{"compound": "hydroxyl-covered monoclinic HfO₂(-111) with OH densities of 2.3 nm⁻² (terminal) and 2.3 nm⁻² (bridging)", "system": "surface Hf atom (bonded to 6 O, and to O of the adsorbate; 1.8 Å below the adsorbate-free surface's top heavy atom; one of 2 alike) beside reacted CF3COOH (split into C2F3O2 (on Hf) and H (on O)), coverage 0.76 per nm²", "method": "HSE06 ΔSCF on r2SCAN+rVV10 geometries", "remark": "its lab check passed, but had no case like this; its calibration, in a metal, may not carry over; other products may be lower; less sure for a transition metal in a compound", "Hf 4f7/2 XPS binding energy referred to the vacuum level of the surface before adsorption and calibrated to a single measured peak [eV]": 21.48}